Calculated properties

tantalum mononitride [P-62m] was studied in HISS, where its N(E) within ~0.4 eV of EF equals 0.065 states/eV per atom.

LaCo4B4(0 0 1) surface [P42/n] (d_slab = 7.5 Å) was studied in HISS, where its N(E) within ~0.2 eV of EF equals 0.230 states/eV per atom.

A neutral Zr vacancy (site 2 of 2) in ZrPdAs [P63/mmc] (36-atom cell, from the pure elements) was studied in hybrid DFT (HSE06) (remark: doubtful: it includes the strain energy of another functional's geometry), where its ΔEf equals 2.88 eV.

The V_Se^0 defect (site 2 of 3) in Pb7Se6Te [R-3m] (42-atom simulation cell) was studied in DFT (r2SCAN), where its calculated largest Eg near the Fermi energy equals 0.523 eV and its calculated HOMO-LUMO energy gap ΔEHL equals 0.523 eV.

Cd2HgS2Se(1 0 0) surface [Cmc21] (d_slab = 18.9 Å) was studied in DFT (PBEsol), where its CBM depth below vacuum equals 4.83 eV.

Within HSE06+D3(BJ), a neutral Hf interstitial in CuInHf2O6 [R3] (70-atom cell) is found to have a calculated largest Eg near the Fermi energy of 2.097 eV and a calculated HOMO-LUMO energy gap ΔEHL of 2.097 eV.

Within PET-OMAD-S (machine-learned potential), the Pt_Mg defect in chalcopyrite magnesium germanium phosphide (on 1 of 8 sublattice sites) is found to have a substitution energy E_sub of 0.83 eV.

Hf2Ge [P-62m] was studied in hybrid DFT (HSE06), where its N(E) within ~0.4 eV of EF equals 0.345 states/eV per atom.

ordered Ca2AgIn0.5Ga0.5(11-20) surface [R-3m] (d_slab = 13.0 Å) was studied in DFT-LDA, where its WF equals 2.74 eV.

Within TPSSh, the Ti_Zr defect in SrLa2ZrO6 [R3] (on 1 of 4 sublattice sites) is found to have a calculated largest Eg near the Fermi energy of 4.713 eV and a calculated HOMO-LUMO energy gap ΔEHL of 4.713 eV.

The V_Al^0 defect (site 4 of 4) in LaSc3Al8 [Cm] (36-atom host supercell, chemical potentials taken from the elemental phases) was studied in DFT (r2SCAN), where its ΔEf equals 1.99 eV.

Nb2W5C7 [P-6m2] was studied in DFT (PBEsol), where its N(E) within ~0.4 eV of EF equals 0.349 states/eV per atom, its Voigt–Reuss–Hill shear modulus equals 231.7 GPa, its Young's modulus (Voigt–Reuss–Hill average) equals 574.5 GPa, its second-order elastic constant C11 equals 631.5 GPa, its second-order elastic constant C12 equals 245.9 GPa and its second-order elastic constant C13 equals 168.3 GPa.

The Sc_Co defect in L21 MnCo2Si (on 1 of 16 sublattice sites) was studied in DFT-LDA, where its N(E) within ~0.4 eV of EF equals 0.621 states/eV per atom, its spin polarization P close to the Fermi level equals -6.60 %, its net spin magnetisation per cell equals 39.12 μB and its highest spin moment of any atom equals 2.889 μB.

Ti5Pt3Ni2Ge5 [C2] was studied in DFT (r2SCAN), where its calculated largest Eg near the Fermi energy equals 0.771 eV and its calculated HOMO-LUMO energy gap ΔEHL equals 0.771 eV.

Within HISS, the In_Sn defect in NiAs-type SnCu (12.5% In doping) is found to have a N(E) within ~0.4 eV of EF of 0.276 states/eV per atom.

The V_Pt^0 defect (site 4 of 4) in HfPt9Zn2 [P4/mmm] (24-atom simulation cell) was studied in DFT (r2SCAN), where its N(E) within ~0.4 eV of EF equals 0.653 states/eV per atom.

The (10-10) surface of Y3CuAl3Ge2 [P-62m] (18.1 Å film) was studied in hybrid DFT (HSE06), where its WF equals 2.97 eV.

Within AM05, SrRuCoAs2 [I-4m2] is found to have a N(E) within ~0.4 eV of EF of 0.479 states/eV per atom.

The Y_Zr defect in ordered Hf0.5Zr0.5NiGe2 [P4mm] (on 1 of 4 sublattice sites) was studied in DFT (r2SCAN), where its substitution energy E_sub equals 0.07 eV.

Within N12, the Pd_In^0 defect (next to 1 Al, 5 In and 8 Pd) in ordered PdIn0.75Al0.25 [P4/mmm] (32-atom simulation cell) is found to have a N(E) within ~0.4 eV of EF of 0.362 states/eV per atom.

The S_Se defect in a sheet of bismuth selenobromide (on 1 of 12 sublattice sites) was studied in hybrid DFT (HSE06) (remark: doubtful), where its CBM depth below vacuum equals 4.49 eV.

Within DFT (PBEsol), the Ni_Cr defect in AgCrTiS4 [P2/m] (on 1 of 4 sublattice sites) (remark: doubtful: the moment doesn't fit the electron count, so bands are partly filled on this k-mesh) is found to have a calculated HOMO-LUMO energy gap ΔEHL of 0.000 eV.

Within HISS, BaNiCu2 [R-3m] is found to have a calculated bandgap energy of 0.00 eV.

The As_Ge defect (next to 4 Ir and 2 Pt) in Ir3PtGe4 [Pm] (on 1 of 16 sublattice sites) was studied in DFT (r2SCAN), where its unit cell dimension a equals 5.569 angstrom, its b-axis lattice constant equals 3.613 angstrom, its unit-cell parameter c equals 6.275 angstrom, its mean dopant-site bond length (CN = 6) equals 2.541 angstrom and its ΔV/V (per-atom volumes) equals 0.117 %.